Computed values

Calculations on U2MoWB8 (Amm2, no. 38) with GGA-PBEsol (remark: doubtful) yield a spin polarisation near the Fermi level of 9.80 % and a largest on-site spin moment of 0.399 μ_B.
With HSE, we obtain for the (001) surface of WTaAs3 (C2/m) (8.0 Å film) (remark: doubtful: it includes the strain energy of another functional's geometry) an E_surf of 1.3 J/m².
With GGA-PBEsol, we obtain for the neutral V_Eu defect in EuBi2O4Cl (P4/mmm, no. 123) (32-atom cell) an electronic density of states near the Fermi level (within about 0.4 eV) of 0.583 states/eV per atom, a spin polarisation near the Fermi level of 78.83 %, a total spin moment per cell of 15 μ_B and a largest on-site spin moment of 5.878 μ_B.
Calculations on the Zr_Ba defect (next to 4 Al and 8 Ga) in Ba2Ga3Al (Fmmm, no. 69) (1 in 8) with r²SCAN yield an a-axis length of 8.819 Å, a b of 9.826 Å, a cell parameter along the c axis of 15.26 Å, an average distance from the dopant site to its 12 nearest neighbors of 3.347 Å and an atomic volume change ΔΩ/Ω_0 of -6.467 %.
With HSE, we obtain for P substituting for Si (next to 2 Ge and 2 Si) in GeSi2 (P2/m) (1 in 16) (remark: doubtful: it includes the strain energy of another functional's geometry) a substitutional energy of 0.5 eV.
Calculations on MgHf2O5 (Cmcm, no. 63) with GGA-PBEsol yield a heat of formation of -3.4 eV per atom.
With GGA-PBEsol, we obtain for the (100) surface of Co3Pt3Ni2 (Immm, no. 71) (5.4 Å film) an E_surf of 2.6 J/m².
Calculations on Pt8AgAu (P2/m) with WC yield a cell volume per atom of 15 Å3/atom.